DFT results

Q: What does r2SCAN meta-GGA give for an isolated sheet of ZrSn2S5Se [Cm, #8] (1 layer)?
A: The harmonic mean of the directional hole effective masses is 0.301 m0.

Task: estimate the r2SCAN meta-GGA result for RbKScSbTe4 [P2/m] (remark: doubtful).
Answer: harmonic mean of the directional hole effective masses 0.534 m0